Computed values

At the r2SCAN level, FeGaAlSe$_4$ (#82) shows a formation enthalpy of -0.72 eV per atom. At the r2SCAN level, perovskite LaZrO$_2$N shows a formation enthalpy of -3.04 eV per atom. According to r2SCAN, Bi2Hf4N3 (P-3m1) has a formation enthalpy of -1.27 eV per atom. At the r2SCAN+rVV10 level, Na$_2$LiSn$_3$N$_3$ (#36) shows a formation enthalpy of -0.25 eV per atom. According to r2SCAN+rVV10, HgZn$_3$Te$_4$ (#121) has a formation enthalpy of -0.44 eV per atom. At the HSEsol level, orthorhombic tungsten trioxide (#60) shows a formation enthalpy of -2.17 eV per atom. Experimentally, WO3 (yellow, P21/c) has a formation enthalpy of -840 kJ/mol (298 K). According to r2SCAN+D4, germanium disulfide (#147) has a formation enthalpy of -0.27 eV per atom. In experiments on GeS2 (phase not stated), the formation enthalpy is -125.4 kJ/mol, or -0.4332 eV/atom (298 K). At the r2SCAN level, Hf$_2$Zr$_2$Hg$_2$C$_3$ (#164) shows a formation enthalpy of -0.81 eV per atom. At the r2SCAN level, TiWAl$_2$ (#139) shows a formation enthalpy of -0.26 eV per atom. According to r2SCAN, Zn$_4$In$_2$O$_7$ (#194) has a formation enthalpy of -1.64 eV per atom. At the r2SCAN+rVV10 level, BeGa$_2$SbAsTe (#156) shows a formation enthalpy of -0.31 eV per atom. According to r2SCAN+rVV10, Ca$_6$Mg$_2$As$_2$Te$_5$ (#166) has a formation enthalpy of -1.66 eV per atom. At the r2SCAN+U level, Ag$_2$Ni$_3$O$_6$ (#12) shows a formation enthalpy of -0.73 eV per atom. At the r2SCAN level, GdIn3Ga8F36 (P321) shows a formation enthalpy of -2.97 eV per atom. According to r2SCAN, Mg$_2$SnSiP$_4$ (#82) has a formation enthalpy of -0.47 eV per atom. According to r2SCAN+U+rVV10, Ni$_4$TiGeRe$_4$Te$_2$O$_{28}$ (#149) has a formation enthalpy of -1.67 eV per atom. At the r2SCAN+rVV10 level, CdSn4Te5 (R-3m) shows a formation enthalpy of -0.30 eV per atom. At the r2SCAN level, Ni$_{11}$OsP$_4$ (#1) shows a formation enthalpy of -0.37 eV per atom. According to r2SCAN, HfW$_2$N$_4$ (#60) has a formation enthalpy of -1.15 eV per atom. At the r2SCAN level, Ba$_3$HfO$_5$ (#129) shows a formation enthalpy of -3.14 eV per atom. According to r2SCAN+rVV10, Cs$_{16}$Cd$_8$OTe$_{15}$ (#31) has a formation enthalpy of -1.09 eV per atom. At the r2SCAN level, Sc$_2$Al$_2$C$_3$ (#166) shows a formation enthalpy of -0.60 eV per atom. At the r2SCAN level, CsSm$_2$AgSe$_4$ (#63) shows a formation enthalpy of -1.73 eV per atom. According to HSEsol, Li$_2$ZnGaAlS$_5$ (#5) has a formation enthalpy of -1.22 eV per atom.